[r²SCAN] W2Ta3 (space group C2/m), on the lattice of Nb2Ta3: mean distance to the nearest neighbour = 2.837 Å, mean distance from the W site to its 8 nearest neighbours = 2.853 Å
[r²SCAN] tetragonal IrCoNi2Si2 (space group P4mm), in the IrPdNi2Si2 lattice: mean distance to the nearest neighbour = 2.331 Å, mean distance from the Co site to its 13 nearest neighbours = 2.733 Å
[GGA-PBEsol] tetragonal LuZnGa3 (space group I4mm), in the LaZnGa3 lattice: mean distance to the nearest neighbour = 2.614 Å, mean distance from the Lu site to its 16 nearest neighbours = 3.324 Å
[GGA-PBEsol] monoclinic Mo2TaVC2 (space group Cm), in the Ti2TaVC2 lattice: mean distance to the nearest neighbour = 2.082 Å, mean distance from the Mo site to its 3 nearest neighbours = 2.105 Å
[HSE] orthorhombic TeO2 (tellurium(IV) oxide) (space group Fdd2), shear strain of +1.5% between the [100] and [010] directions: mean distance to the nearest neighbour = 1.871 Å, shortest distance from Te to its first shell of neighbours = 1.869 Å, longest distance from Te to its first shell of neighbours = 2.122 Å
[HSE] Ag2Sc2SeSTe2 (space group P1), on the lattice of Ag2In2SeSTe2: mean distance to the nearest neighbour = 2.588 Å, mean distance from the Sc site to its 4 nearest neighbours = 2.654 Å
[HSE] rhombohedral LaNaO2 (space group R-3m), in the LaCuO2 lattice: mean distance to the nearest neighbour = 2.062 Å, mean distance from the Na site to its 2 nearest neighbours = 1.954 Å
[r²SCAN] tetragonal Be2SSe (space group I-42d), uniaxially strained by +1.6% along [100], zero transverse strain: mean distance to the nearest neighbour = 2.159 Å, shortest distance from Be to its first shell of neighbours = 2.132 Å, longest distance from Be to its first shell of neighbours = 2.240 Å
[r²SCAN] orthorhombic NbRuAl (space group Cmcm), in the ZrRuAl lattice: mean distance to the nearest neighbour = 2.634 Å, mean distance from the Nb site to its 15 nearest neighbours = 3.094 Å
[HSE] hexagonal gallium mononitride, shear strain of +4.5% between the [1-100] and [11-20] directions: mean distance to the nearest neighbour = 1.938 Å, shortest distance from N to its first shell of neighbours = 1.938 Å, longest distance from N to its first shell of neighbours = 1.955 Å
[HSE] pyrite-type magnesium dioxide, uniaxially strained by +3% along [001], zero transverse strain: mean distance to the nearest neighbour = 1.673 Å, shortest distance from Mg to its first shell of neighbours = 2.088 Å, longest distance from Mg to its first shell of neighbours = 2.138 Å
[r²SCAN] B2 RuAl (space group Pm-3m), +1.5% shear strain between [001] and [110]: mean distance to the nearest neighbour = 2.564 Å, shortest distance from Ru to its first shell of neighbours = 2.564 Å, longest distance from Ru to its first shell of neighbours = 2.601 Å
[r²SCAN] cubic InCuSb (space group F-43m), in the AgCuSb lattice: mean distance to the nearest neighbour = 2.667 Å, mean distance from the In site to its 4 nearest neighbours = 2.667 Å
[r²SCAN] tetragonal CaLa2GeN (space group P4/mmm), in the CaLa2SnN lattice: mean distance to the nearest neighbour = 2.718 Å, mean distance from the Ge site to its 12 nearest neighbours = 3.567 Å
[r²SCAN] monoclinic Ba2La2Ag2SeS5 (space group Cm), in the Sr2La2Ag2SeS5 lattice: mean distance to the nearest neighbour = 2.796 Å, mean distance from the Ba site to its first shell of neighbours = 3.154 Å
[r²SCAN] half-Heusler CoNbSb (space group F-43m), in the CoZnSb lattice: mean distance to the nearest neighbour = 2.531 Å, mean distance from the Nb site to its 4 nearest neighbours = 2.531 Å
[GGA-PBEsol] TaNb2Ti2N5 (space group P3m1), on the lattice of TaNb2V2N5: mean distance to the nearest neighbour = 2.143 Å, mean distance from the Ti site to its 6 nearest neighbours = 2.129 Å
[r²SCAN] rhombohedral Mg2Cd3S5 (space group R-3m), in the Mg2Pb3S5 lattice: mean distance to the nearest neighbour = 2.832 Å, mean distance from the Cd site to its 6 nearest neighbours = 2.869 Å
[r²SCAN] monoclinic Ga3PAsSb (space group Cm), in the Al3PAsSb lattice: mean distance to the nearest neighbour = 2.438 Å, mean distance from the Ga site to its 4 nearest neighbours = 2.502 Å
[r²SCAN] monoclinic Rb2SnCd2Te4 (space group C2/m), in the Rb2SnZn2Te4 lattice: mean distance to the nearest neighbour = 3.021 Å, mean distance from the Cd site to its 4 nearest neighbours = 2.858 Å
[r²SCAN] CaIn2P2 (space group R-3m), on the lattice of SrIn2P2: mean distance to the nearest neighbour = 2.735 Å, mean distance from the Ca site to its 6 nearest neighbours = 3.022 Å
[r²SCAN] rocksalt indium(II) telluride, under biaxial strain of +2.4% in the (111) plane, other dimensions fixed: mean distance to the nearest neighbour = 3.164 Å, shortest distance from In to its first shell of neighbours = 3.164 Å, longest distance from In to its first shell of neighbours = 3.164 Å
[r²SCAN] hexagonal Ag5Sn (space group P-62m), under biaxial strain of +2% in the (0001) plane, other dimensions fixed: mean distance to the nearest neighbour = 2.977 Å, shortest distance from Ag to its first shell of neighbours = 2.975 Å, longest distance from Ag to its first shell of neighbours = 3.042 Å
[HSE] Tl3In2Cl2Br3 (space group Cm), +2.4% biaxial strain in the (001) plane, other dimensions held: mean distance to the nearest neighbour = 3.298 Å, shortest distance from In to its first shell of neighbours = 3.232 Å, longest distance from In to its first shell of neighbours = 3.429 Å